Calculated properties

Formula	Case	Method	Remark	Result
amorphous Si3N4 with 4.3 NH2 and 4.3 NH per nm²	reaction Mo(CO)6 → MoC6O6(NH2)* (in which the surface's Si-N bond parts, with what it took from the surface in brackets) at a full inhibitor layer of trichloro(propyl)silane (bound by Si(nPr)Cl3 + H* → SiC3H7Cl2* + HCl; 2.6 per nm²), 1.16 nm² cell	r2SCAN+rVV10	not checked against measurements; its edge-sharing tetrahedra may be unusually reactive; one patch of a glass that a learned potential made; the slab has a lower form	reaction energy to the adsorbed products, relative to the separated reactants 1.28 eV
Al(CH3)Cl2(ads) on Ru(0001)	-	r2SCAN+rVV10//rev-vdW-DF2	the same calculation in rev-vdW-DF2 missed its lab check on binding energies; a bond is so stretched that an adsorbate may be little more than its pieces; some starts fell apart, so it may be short-lived	harmonic Gibbs free energy of adsorption at 10 Pa and 200 °C -1.53 eV; harmonic Gibbs free energy of adsorption at 10 Pa and 300 °C -1.27 eV; harmonic Gibbs free energy of adsorption at 10 Pa and 400 °C -1.02 eV
180° wall between polar domains on the (31-40) plane of wurtzite MgTe	array of kinks spaced 3.5 cells apart on an IDB*, wall moves as the kinks move, -3% equibiaxial strain in the (0001) plane	r2SCAN+rVV10	this method missed its lab check	wall-normal expansion 9 pm
bare Mo(110) slab	reaction MoCl5 → MoCl5* (between the inhibitors) at a full inhibitor layer of butanethiol (bound by BuSH → C4H9S* + ½ H2; 5.9 per nm²), in-plane cell area 1.54 nm², pressure of the gas 10 Pa	transition-state theory on r2SCAN+rVV10	not checked against measurements; each molecule is taken to wait as the bound ion; from a constrained structure, not a true saddle; the adsorbed precursor is ionized, so this holds only at about one per cell; the inhibitors move aside, over an unknown barrier; the top may be a constrained point on the way into the layer; with estimated vibrations	log10 of the site-normalised net rate (s⁻¹) at 250 °C, parallel reactions not considered -13.3; log10 of the site-normalised net rate (s⁻¹) at 400 °C, parallel reactions not considered -8.5; log10 of the site-normalised net rate (s⁻¹) at 550 °C, parallel reactions not considered -6.9